Simulation summary

formula  theory  remark  Al-H distance in the transition state (breaking bond) [Å]  magnitude of the transition state's imaginary frequency (rigid slab) [cm-1]  net Bader charge on the adsorbate in the transition state [e]  zero-point correction to the forward barrier [eV]
decomposition of surface-bound AlHF to surface-bound AlF and hydrogen adatom on Pt(111)  rev-vdW-DF2  the saddle is mainly another motion than the bond's breaking  1.60  109  0.76  -0.02